First-principles data

A Zr atom (in Cl3Zr; bonded to 3 Cl, and to 2 O of the surface) of reacted ZrCl4 (split into Cl3Zr (on Al and O) and Cl (on Al)) on bare amorphous Al2O3 (coverage 0.90 per nm²) was studied in HSE06 ΔSCF on r²SCAN+rVV10 geometries (remark: its lab check passed, but had no case like this; one small patch, and a learned potential made the glass; its calibration, in a metal, may not carry over; other products may be lower; less sure for a transition metal in a compound), where its core-level Zr 3d5/2 binding energy (from the vacuum level of the adsorbate-free surface, calibrated to one measured line) equals 188.74 eV.

Within optB88-vdW//rev-vdW-DF2, the reaction N(CH3)2* → CH3NCH2* + H* on Pt(111) (remark: the same calculation in rev-vdW-DF2 missed its lab check) is found to have an activation barrier from the adsorbed reactant of 0.42 eV.

Within DD-PBE0 on HSE06 geometries, a chlorine–nitrogen defect pair (Cl_C–N_C) in 4H-silicon carbide (4H polytype, charge -1, spin 1/2, on the hexagonal site of C and the hexagonal site of C, about C1 symmetry, nucleus: C with 4 Si at 1.84 to 1.90 Å, 1.84 Å from the atom with the most spin) is found to have an isotropic ¹³C hyperfine coupling a of 28.3 MHz, an axial ¹³C hyperfine coupling b (A∥ = a + 2b) of 1.87 MHz and a net spin on the atom (in its Voronoi cell) of 0.032 electrons.

An O atom (bonded to 2 In and 1 Ga at 1.83 to 2.26 Å) in amorphous multicomponent oxide with In, Ga and Zn cations in a mole ratio of 3:1:1 (defect-free quenched configuration #6) was studied in r²SCAN with semicore states (remark: such values missed their lab check; a learned potential made the glass; the sign means little, as η is near 1), where its quadrupole coupling C_Q of ¹⁷O equals 4.58 MHz.

Within r²SCAN ΔSCF, a tellurium–vacancy defect pair (Te_As–V_Ga) in CuAu-type InGaAs2 (In and Ga in alternate (001) planes (the real alloy is mostly random), charge -2, atom: Te with 1 Ga at 2.65 Å and 2 In at 2.80 Å, part of the defect) (remark: such values missed their lab check, which had only other elements; one k-point can split like atoms by about 0.3 eV) is found to have a core-level Te 3d binding-energy shift (relative to Te on As's site at charge +1) of -1.06 eV, an initial-state part of the Te 3d shift (relative to Te on As's site at charge +1) of -1.08 eV and a final-state (screening) part of the Te 3d shift (relative to Te on As's site at charge +1) of 0.02 eV.

Within HSE06 on r²SCAN geometries, a Ga atom (bonded to 4 O; 3.47 Å from the defect) at interstitial H (charge -1; as a hydroxyl; nearest metals Ga at 2.4 Å, Ga at 2.5 Å, Ga at 2.6 Å, Ga at 2.8 Å and Zn at 3.0 Å) in amorphous Ga-Zn-O with Ga:Zn = 2:1 (remark: such values missed their lab check; a learned potential made the glass; metals trap two of the electrons; includes a lasting rearrangement of the glass) is found to have a quadrupole coupling C_Q of ⁷¹Ga of 14.5 MHz.

The band of the antisymmetric Si-Cl stretch of Cl bonded to Si (one mode per cell) at the reacting site after the step SiH2Cl2(g) → SiHCl2* + H* (at an adatom and the nearest rest atom (bare Si and bare Si)) on 2×2 adatom structure of clean Si(111) (1.5 nm² supercell) was studied in r²SCAN+rVV10 (remark: the product may have lower forms), where its mean length of the stretching bonds equals 2.053 Å and its Cartesian force constant between the bond's two atoms (along the bond) equals 14.8 eV/Å².

Within harmonic transition-state theory on rev-vdW-DF2, the reaction NiCp(NO)* → Ni(cyclo[CCHCHCHCH])(NO)* + H* on Ni-terminated δ-Ni2Si(100) (axes b < a < c) precovered with 15.3 Si per nm² (1.05 nm² surface supercell) (remark: this method missed its lab check on clean surfaces' barriers; the surface itself rearranges; an adsorbed state may be short-lived; a lower path, on which other bonds change too, may exist) is found to have a log10 of the backward rate constant in s⁻¹ (300 °C, per site at unit coverages) of -8.9.

an isolated slab with 6 metal-atom layers built from bulk ferroelectric Pca21 ZrO2 in the (111) orientation (P ∥ c, 1 × (OH⁻ at +P, H⁺ at −P), 2 La_Zr + 1 V_O per 46 Å² cell, dopants mid-film) was studied in LDA on r²SCAN+rVV10 geometries (remark: not checked against measurements; the doped film is only metastable; sensitive to the arrangement of H; its sign can depend on which middle layer the dopants took), where its change on doping in the vacuum-level step (polarization's positive face minus polarization's negative face) equals 0.29 eV.

AlH(CH3)2 adsorbed on Al-terminated RuAl(100) precovered with 1.9 dmbd per nm² (1.61 nm² cell, dmbd: 2,3-dimethylbutadiene) was studied in rev-vdW-DF2 (remark: this method missed its lab check on clean surfaces; the clean surface's cell may differ in width), where its change in adsorption energy from the clean surface (positive if weaker) equals 0.22 eV.

the insertion channel of the gas-phase SiH2 + IrH(PF3)4 reaction leading to Ir(SiH3)(PF3)4 was studied in ωB97X-D3(BJ), where its reaction entropy at 298 K and 1 bar equals -184.1 J/(mol K) and its zero-point contribution to the reaction enthalpy equals 18.8 kJ/mol.

Within harmonic transition-state theory on r²SCAN+rVV10//rev-vdW-DF2, the conversion of Al(CH3CH(CH2)CH3)3 and NiCl2 into Al(CH3CH(CH2)CH3)3Cl and NiCl (all adsorbed) on the aluminum-terminated (10-11) face of Ni2Al3 (remark: the same calculation in rev-vdW-DF2 missed its lab check on barriers; the barrier may be far too high, as the path may not begin at the reactant's lowest pose; only an estimate, as no saddle converged) is found to have a log10 of the forward rate constant in s⁻¹ (200 °C, per site at unit coverages) of 5.3, a log10 of the forward rate constant in s⁻¹ (300 °C, per site at unit coverages) of 6.5, a log10 of the forward rate constant in s⁻¹ (400 °C, per site at unit coverages) of 7.4 and a log10 of the backward rate constant in s⁻¹ (300 °C, per site at unit coverages) of 7.4.